crystal, symmetry, system, theory, remark, result
surface reaction IrH(PF3)4* → Ir(PF3)4* + H* on the Si-terminated IrSi(011) surface (axes b < a < c), -, -, optB88-vdW//rev-vdW-DF2, this method puts whole depositions too far uphill, reaction energy with each species adsorbed separately -0.31 eV
TaSi2, P6222, interstitial Ru, RPBE on r²SCAN geometries, not checked against measurements, heat of solution of Ru from bulk ruthenium 2.54 eV
gas-phase oxidative addition of H2O to Co(CH2CHCH2)(CO)2 to form CoH(CH2CHCH2)(OH)(CO)2, -, -, ωB97X-D3(BJ), "a species has a lower, rearranged form", "r_O–H (broken bond, product geometry) 2.39 Å; Mayer bond order between the formerly bonded O and H atoms in the product 0.04; distance between the newly bonded Co and O atoms in the product 1.91 Å; Co-O Mayer BO (bond formed, product) 0.89; distance between the newly bonded Co and H atoms in the product 1.47 Å; Co-H Mayer BO (bond formed, product) 0.76"
"MFM capacitor at V = 0 (film: Pca21 Hf0.5Zr0.5O2 (001), both electrodes: W (110))", -, "6 cation monolayers, no alloy disorder, single-domain state, abrupt contacts to bcc W strained onto the film, P defined relative to centrosymmetric cubic fluorite", r²SCAN+rVV10, not checked against measurements; the film is so thin that its interfaces distort its middle, normal component of the electric field within the film (negative if directed against the polarisation) 2.0 MV/cm
Ru, P63/mmc, "P migration by the interstitial mechanism, at the highest saddle for diffusion in three dimensions, P next to 4 Ru", r²SCAN, -, energy ħω of the lower of the two P modes transverse to the diffusion path (frozen lattice) 65 meV; upper local-mode energy ħω_⊥ of phosphorus transverse to the path (frozen host) 75 meV
Q³ α-cristobalite SiO2(101) surface (4.9 SiOH nm⁻²), -, "band of the torsion of CH3 bonded to N (3 modes per cell) at the reacting site before the step O-Hf(C5H5)(NMe2)2* → O-HfH(C5H5)(NMe2)* + MeN=CH2 (earlier: HfCp(NMe2)3 binds at O-H and loses NMe2 as HNMe2), computational cell 1.6 nm² in area", GGA-PBEsol, "not checked against measurements; less sure, as it couples to atoms that were held", surface-normal component of the infrared intensity per cell 40 km/mol
OH-terminated amorphous Al2O3 (7.2 OH nm⁻²), -, "reaction O-H* + MoO2Cl2 → O-MoO2Cl* + HCl at a full inhibitor layer of methanethiol (bound by MeSH + OH* → CH3S* + H2O; 4.5 per nm²), less one molecule per cell,, in-plane cell area 1.11 nm², pressure of the gas 10 Pa", transition-state theory on r²SCAN+rVV10, not checked against measurements; an unconfirmed saddle; one patch of a glass that a learned potential made; the slab has a lower form; with estimated vibrations, log10 of the pre-exponential factor for the reaction from the adsorbed state in s⁻¹ at 400 °C 13.2; log10[k(400 °C)/s⁻¹] for the adsorbed precursor state reacting 3.0
amorphous InGaZnO4 cooled from the melt at 3 K/ps, -, "O atom (bonded to 1 In and 2 Ga at 1.90 to 2.11 Å), defect-free, melt-quenched sample 1", HSE06 on r²SCAN geometries, such values missed their lab check; a learned potential made the glass, electric quadrupole coupling constant C_Q of the O-17 nucleus 4.24 MHz